With r2SCAN+rVV10+SOC, we obtain for a Sb-for-Si substitution (SbSi) in FeSi₂ in P4/mmm (1 in 36) a density of states within about 0.4 eV of the Fermi energy of 0.415 states/eV per atom.